* methylated amorphous SiO2 (a model of SiOCH), with 2.8 Si-CH3 and 1.4 OH per nm², acetone adsorbed, 1.45 nm² cell: transition-state theory on HSE06-D3(BJ)//r2SCAN+rVV10 (remark: not checked against measurements; one patch of a glass that a learned potential made; the slab may have a lower form) Arrhenius desorption activation energy of the intact molecule at 250 °C 0.76 eV, log10(k_des/s⁻¹) for molecular desorption at 150 °C 7.8, log10(k_des/s⁻¹) for molecular desorption at 250 °C 9.5, log10(k_des/s⁻¹) for molecular desorption at 350 °C 10.7, log10(k_des/s⁻¹) for molecular desorption at 450 °C 11.5
* clean molybdenum (110) surface, diethylzinc adsorbed on a full inhibitor layer of aniline (bound by aniline → C6H6N* + ½ H2; 2.6 per nm²), less one molecule per cell,, 1.54 nm² cell: transition-state theory on optB88-vdW//r2SCAN+rVV10 (remark: not checked against measurements; with estimated vibrations) Arrhenius desorption activation energy of the intact molecule at 250 °C 1.63 eV, log10(k_des/s⁻¹) for molecular desorption at 150 °C -1.6, log10(k_des/s⁻¹) for molecular desorption at 250 °C 2.1, log10(k_des/s⁻¹) for molecular desorption at 350 °C 4.6
* amorphous Si3N4 surface with 4.3 NH2 nm⁻² and 4.3 NH nm⁻², pyridine adsorbed, 1.16 nm² cell: transition-state theory on r2SCAN+rVV10 (remark: not checked against measurements; one patch of a glass that a learned potential made; the slab has a lower form) Arrhenius desorption activation energy of the intact molecule at 250 °C 0.56 eV, log10(ν_des / s⁻¹) for desorption of the intact molecule at 250 °C 17.0, log10(k_des/s⁻¹) for molecular desorption at 150 °C 10.3, log10(k_des/s⁻¹) for molecular desorption at 250 °C 11.6, log10(k_des/s⁻¹) for molecular desorption at 350 °C 12.4, log10(k_des/s⁻¹) for molecular desorption at 450 °C 13.0
* amorphous HfO2 surface bearing 6.7 OH groups per nm², bis(cyclopentadienyl)dimethylhafnium adsorbed on a full inhibitor layer of acetylacetone (enol) (bound by Hacac + OH* → C5H7O2* + H2O; 3.3 per nm²), 1.19 nm² cell: transition-state theory on HSE06-D3(BJ)//r2SCAN+rVV10 (remark: not checked against measurements; one patch of a glass that a learned potential made; with estimated vibrations) Arrhenius desorption activation energy of the intact molecule at 250 °C 0.58 eV, log10(k_des/s⁻¹) for molecular desorption at 150 °C 10.9, log10(k_des/s⁻¹) for molecular desorption at 250 °C 12.2, log10(k_des/s⁻¹) for molecular desorption at 350 °C 13.1
* bare Ru(0001), TaCl5 adsorbed on a full inhibitor layer of aniline (bound by aniline → C6H6N* + ½ H2; 1.9 per nm²), 1.57 nm² cell: transition-state theory on optB88-vdW//r2SCAN+rVV10 (remark: not checked against measurements; the inhibitors move aside, over an unknown barrier; with estimated vibrations) Arrhenius desorption activation energy of the intact molecule at 400 °C 2.28 eV, log10(k_des/s⁻¹) for molecular desorption at 250 °C -3.9, log10(k_des/s⁻¹) for molecular desorption at 400 °C 1.0, log10(k_des/s⁻¹) for molecular desorption at 550 °C 4.1
* clean tungsten (110) surface, ZrCl4 adsorbed, 1.13 nm² cell: transition-state theory on optB88-vdW//r2SCAN+rVV10 (remark: not checked against measurements; the adsorbed molecule has a nearly broken bond) Arrhenius desorption activation energy of the intact molecule at 250 °C 2.79 eV, log10(k_des/s⁻¹) for molecular desorption at 150 °C -15.6, log10(k_des/s⁻¹) for molecular desorption at 250 °C -9.2, log10(k_des/s⁻¹) for molecular desorption at 350 °C -4.9, log10(k_des/s⁻¹) for molecular desorption at 450 °C -1.8
* amorphous Al2O3 surface bearing 7.2 OH groups per nm², Mo(CO)6 adsorbed on a full inhibitor layer of methanesulfonic acid (bound by MeSO3H + OH* → CH3SO3* + H2O; 3.6 per nm²), less one molecule per cell,, 1.11 nm² cell: transition-state theory on r2SCAN+rVV10 (remark: not checked against measurements; one patch of a glass that a learned potential made; the slab has a lower form; with estimated vibrations) Arrhenius desorption activation energy of the intact molecule at 250 °C 0.64 eV, log10(ν_des / s⁻¹) for desorption of the intact molecule at 250 °C 16.4, log10(k_des/s⁻¹) for molecular desorption at 150 °C 8.8, log10(k_des/s⁻¹) for molecular desorption at 250 °C 10.3, log10(k_des/s⁻¹) for molecular desorption at 350 °C 11.3